Calculated properties

## an O vacancy with added 2 F near the interface of Al2O3 on Ga-terminated GaAs(001), 0.1 Å into the amorphous Al2O3 from interface 1, the upper cation-terminated (001) face of GaAs against Al2O3
r2SCAN meta-GGA results
remark: one site in one model; includes a wider rearrangement of the stack; a lower structure may be missing; not checked against measurements
energy released on binding 2 free F atoms, EF = E_VBM of GaAs: 8.16 eV
Eb relative to 2 isolated F atoms (Eb > 0 if bound), EF at midgap of GaAs: 9.01 eV
binding energy relative to 2 free F atoms (positive if bound), Fermi level at the CBM of GaAs: 9.87 eV

## an O vacancy with added 2 F near the interface of amorphous La2O3 on amorphous HfO2, 0.5 Å into the amorphous HfO2 from interface 1
HISS results
remark: one site in one model; includes a wider rearrangement of the stack; not checked against measurements
binding energy of 2 F relative to free atoms (positive = bound), in charge state 0 before and after: 13.47 eV
total energy gain from adding 2 free F atoms, with the Fermi level at the bottom of the conduction band of amorphous La2O3: 12.66 eV

## an O vacancy with added 2 F near the interface of SiO2 on Si0.75Ge0.25(001) strained to Si, 1.8 Å into the amorphous SiO2 from interface 1
HISS results
remark: one site in one model; its depth differs with its charge; not checked against measurements
binding energy of 2 F relative to free atoms (positive = bound), in charge state 0 before and after: 10.83 eV
energy released on binding 2 free F atoms, EF = E_VBM of Si0.75Ge0.25: 10.83 eV
Eb relative to 2 isolated F atoms (Eb > 0 if bound), EF at midgap of Si0.75Ge0.25: 10.83 eV
binding energy relative to 2 free F atoms (positive if bound), Fermi level at the CBM of Si0.75Ge0.25: 10.83 eV

## O vacancy plus 2 F near the a-HfO2/a-SiO2 heterointerface, model 2, 1.0 Å into the amorphous HfO2 from interface 1
r2SCAN meta-GGA results
remark: one site in one model; a lower structure may be missing; not checked against measurements
E_bind(2 F) referenced to free atoms, positive for binding, at EF = EV of a-HfO2: 6.86 eV
binding energy of 2 F relative to free atoms (positive = bound), with the Fermi level at midgap of amorphous HfO2: 11.30 eV

## an O vacancy with added 2 F near the interface of SiO2 on 4H-SiC(11-20), 0.6 Å into the amorphous SiO2 from interface 1
HISS results
remark: one site in one model; not checked against measurements
binding energy of 2 F relative to free atoms (positive = bound), in charge state 0 before and after: 9.24 eV
binding energy (positive if bound) relative to 2 free F atoms (Fermi level at the VBM of 4H-SiC): 8.58 eV
binding energy (positive if bound) relative to 2 free F atoms (Fermi level at mid-gap of 4H-SiC): 9.24 eV
binding energy (positive if bound) relative to 2 free F atoms (Fermi level at the CBM of 4H-SiC): 9.24 eV

## a regular Sn-Al bond with added 2 F near the interface of amorphous Al2O3 on SnO(001), 0.7 Å into the SnO from interface 1
HSE06+D3(BJ) results
remark: one site in one model; not checked against measurements
binding energy of 2 F relative to free atoms (positive = bound), in charge state 0 before and after: 8.74 eV
energy released on binding 2 free F atoms, EF = E_VBM of SnO: 8.74 eV
Eb relative to 2 isolated F atoms (Eb > 0 if bound), EF at midgap of SnO: 8.74 eV
binding energy relative to 2 free F atoms (positive if bound), Fermi level at the CBM of SnO: 8.74 eV

## V_N–2F complex near the SiO2/GaN(1-100) interface, 0.5 Å into the GaN from interface 1
r2SCAN meta-GGA results
remark: one site in one model; includes a wider rearrangement of the stack; the carrier is trapped on other atoms nearby; not checked against measurements
binding energy of 2 F relative to free atoms (positive = bound), in charge state 0 before and after: 9.79 eV